DFT results

Calculations on substitutional Ca in C in Fd-3m (q = +2, spin state 2S = 2) with DFT-HSE06 (remark: rough, as its spin state depends on the k-points) yield a nearest-neighbor Ca–C distance of 1.94 Å, a bond-stretching force constant k between Ca and its nearest C neighbor of 20.2 eV/Å², an interatomic distance r(Ca–C) to the 2nd through 3rd closest C atoms of 1.97 Å, a k_stretch(Ca–C) for the 2nd–3rd closest C atoms to Ca of 19.0 eV/Å², an interatomic distance r(Ca–C) to the 4th closest C atom of 2.05 Å and a k_stretch(Ca–C) for the 4th nearest C of 16.9 eV/Å².